At the SG4 level, Sr4Sb2O [I4mm, #107] shows a calculated band gap of 0.8 eV. According to GW (G0W0 from HSE06), HfSe2IBr [C2, #5] has a calculated band gap of 2.7 eV. According to r2SCAN, In2Al2NP3 [Amm2] (-3% biaxial strain in the (001) plane) has a calculated band gap of 0.0 eV. According to PBEsol, ferroelectric orthorhombic hafnia (uniaxial [010] strain of -2%) has a calculated band gap of 4.3 eV. When unstrained HfO2 (phase not stated) is measured, the band gap is 5.5 eV. At the PBEsol level, Ga2BAs3 [Imm2, #44] (at the lattice parameters of Ga2BP3) shows a calculated band gap of 0.3 eV. At the HSE06 level, AlScN2 [C2/m] (-1.5% biaxial strain in the (100) plane) shows a calculated band gap of 1.8 eV. At the HSE06 level, Y2In [P63/mmc, #194] (uniaxial [1-100] strain of +2.4%) shows a calculated band gap of 0.0 eV. At the HSE06 level, Ga3Al2P3Sb2 [Imm2] shows a calculated band gap of 1.0 eV.